Formula; Space group; Case; Method; Remark; Result
Li3Fe3PdO8; R-3m, no. 166; +1.6% biaxial strain in the (0001) plane; LDA; -; "density of electronic states g(E) within roughly 0.4 eV on either side of the Fermi level 0.613 states/eV per atom; spin polarization near the Fermi level -9.68 %; highest spin magnetic moment among all atomic sites 3.815 Bohr magnetons"
Ba3Fe2O5S; P4/mmm, no. 123; -; r2SCAN+rVV10; -; "density of electronic states g(E) within roughly 0.4 eV on either side of the Fermi level 0.200 states/eV per atom; spin polarization near the Fermi level -54.12 %; highest spin magnetic moment among all atomic sites 3.857 Bohr magnetons"
Nb5P6; P63/mcm; -; optB88-vdW; -; density of electronic states g(E) within roughly 0.4 eV on either side of the Fermi level 0.493 states/eV per atom
TaW2N3; P-62c; -; r2SCAN; -; density of electronic states g(E) within roughly 0.4 eV on either side of the Fermi level 0.448 states/eV per atom
HfV3O8; Pm, no. 6; -; PBEsol; -; "density of electronic states g(E) within roughly 0.4 eV on either side of the Fermi level 0.338 states/eV per atom; spin polarization near the Fermi level 82.24 %"
Tl-2201 (Tl2Ba2CuO6); I4/mmm, no. 139; +3% biaxial strain in the (100) plane, other dimensions held; LDA; doubtful; density of electronic states g(E) within roughly 0.4 eV on either side of the Fermi level 0.150 states/eV per atom
NaY2Zn8In; Pmm2, no. 25; -; vdW-DF-C09; -; density of electronic states g(E) within roughly 0.4 eV on either side of the Fermi level 0.471 states/eV per atom
CrTiHfN3; P3m1, no. 156; +2.4% uniaxial strain along [0001]; PBEsol; -; "density of electronic states g(E) within roughly 0.4 eV on either side of the Fermi level 0.353 states/eV per atom; highest spin magnetic moment among all atomic sites 2.165 Bohr magnetons; ΔE vs. the undeformed cell 5.509 meV/atom; uniaxial tensile stress (negative in compression) 7.784 GPa"
Ti3Nb3Al2C4; P3m1, no. 156; -; PBE; -; density of electronic states g(E) within roughly 0.4 eV on either side of the Fermi level 0.337 states/eV per atom
Co5Pt2SiGe3; P-6m2, no. 187; at 6 GPa; PBE; -; "density of electronic states g(E) within roughly 0.4 eV on either side of the Fermi level 0.865 states/eV per atom; spin polarization near the Fermi level -39.22 %; highest spin magnetic moment among all atomic sites 1.235 Bohr magnetons"
W5N6; P63/mcm, no. 193; on the lattice of Ta5N6; LDA; -; density of electronic states g(E) within roughly 0.4 eV on either side of the Fermi level 0.466 states/eV per atom
WMoSi2C4; P3m1, no. 156; P3m1 order with 10% unlike pairs; WC; -; density of electronic states g(E) within roughly 0.4 eV on either side of the Fermi level 0.373 states/eV per atom
MoTi7N8; P2/m, no. 10; -; PBEsol; -; density of electronic states g(E) within roughly 0.4 eV on either side of the Fermi level 0.419 states/eV per atom
In; I4/mmm, no. 139; -; optB88-vdW; -; "density of electronic states g(E) within roughly 0.4 eV on either side of the Fermi level 0.490 states/eV per atom; maximum zone-centre vibrational frequency of the computational cell 86.51 cm-1"
Ir3NiSi8; Pmmm, no. 47; -; PBE; -; density of electronic states g(E) within roughly 0.4 eV on either side of the Fermi level 0.277 states/eV per atom
CoNi3Si2; P21/m, no. 11; +1.2% biaxial strain in the (001) plane; PBE; -; density of electronic states g(E) within roughly 0.4 eV on either side of the Fermi level 0.522 states/eV per atom
MnCuZnAl; P4mm, no. 99; -; PBEsol; -; "density of electronic states g(E) within roughly 0.4 eV on either side of the Fermi level 0.458 states/eV per atom; spin polarization near the Fermi level -20.96 %; highest spin magnetic moment among all atomic sites 2.735 Bohr magnetons"
Ge2Si5C5; Cm, no. 8; at 16 GPa; r2SCAN; doubtful: the cells may differ in a second way, such as a distortion that only some of them made, so their differences needn't come from the stated change; density of electronic states g(E) within roughly 0.4 eV on either side of the Fermi level 0.235 states/eV per atom
Ga2AlN2P; P3m1, no. 156; -; r2SCAN+D3(BJ); -; density of electronic states g(E) within roughly 0.4 eV on either side of the Fermi level 0.050 states/eV per atom
HfTiRu2O8; P2/m, no. 10; +2.4% uniaxial strain along [100]; LAK; doubtful: the average over energy may be far from the value at the Fermi level itself, and can even change the other way; density of electronic states g(E) within roughly 0.4 eV on either side of the Fermi level 0.615 states/eV per atom
Ti4S2Se3Te3; P3m1; -; r2SCAN+rVV10; -; density of electronic states g(E) within roughly 0.4 eV on either side of the Fermi level 0.540 states/eV per atom
HfZrNb2O8; Pmm2, no. 25; -; BLYP; -; density of electronic states g(E) within roughly 0.4 eV on either side of the Fermi level 0.493 states/eV per atom
WMoN2; P63/mmc, no. 194; -; r2SCAN; -; density of electronic states g(E) within roughly 0.4 eV on either side of the Fermi level 0.349 states/eV per atom
Co8SiGe3; P-6m2, no. 187; at 5 GPa; r2SCAN; -; density of electronic states g(E) within roughly 0.4 eV on either side of the Fermi level 0.958 states/eV per atom
spinel FeCr2S4; Fd-3m; -; PBEsol; doubtful: the average over energy may be far from the value at the Fermi level itself, and can even change the other way; "density of electronic states g(E) within roughly 0.4 eV on either side of the Fermi level 0.498 states/eV per atom; spin polarization near the Fermi level 87.22 %"
ZrCo6Ge3Si3; P-6m2; +2.4% biaxial strain in the (0001) plane, other dimensions held; LDA; doubtful: the average over energy may be far from the value at the Fermi level itself, and can even change the other way; density of electronic states g(E) within roughly 0.4 eV on either side of the Fermi level 0.741 states/eV per atom
RuCuAl4; P4/nmm; -1% biaxial strain in the (001) plane; r2SCAN; -; "density of electronic states g(E) within roughly 0.4 eV on either side of the Fermi level 0.390 states/eV per atom; ΔE vs. the undeformed cell 1.970 meV/atom; average in-plane stress (σ_xx + σ_yy)/2 (tensile > 0) -1.610 GPa"
Zr2SSe2Te; P3m1, no. 156; -; PBE+D3(BJ); -; density of electronic states g(E) within roughly 0.4 eV on either side of the Fermi level 0.468 states/eV per atom
RbZrFeAs2; I-4m2, no. 119; no spin; LDA; -; density of electronic states g(E) within roughly 0.4 eV on either side of the Fermi level 0.929 states/eV per atom
Nb2SSe3; P-6m2, no. 187; +1% biaxial strain in the (0001) plane; PBE+D3(BJ); doubtful; density of electronic states g(E) within roughly 0.4 eV on either side of the Fermi level 0.715 states/eV per atom
NbW3S8; P-6m2, no. 187; -; rSCAN; -; density of electronic states g(E) within roughly 0.4 eV on either side of the Fermi level 0.182 states/eV per atom
BaCuF4; Cmc21, no. 36; -; LAK; -; density of electronic states g(E) within roughly 0.4 eV on either side of the Fermi level 0.321 states/eV per atom